monoclinic hafnium(IV) oxide in P2$_{1}$/c, defect pair of a La-for-Hf substitution and a La-for-Hf substitution, charge -1, spin 1/2, about C1 symmetry, nucleus: O with 3 Hf at 2.06 to 2.13 Å, 2.51 Å from the atom with the most spin / r2SCAN on HSE06 geometries (remark: this charge is never the stable one) / net spin on the atom (in its Voronoi cell) 0.095 electrons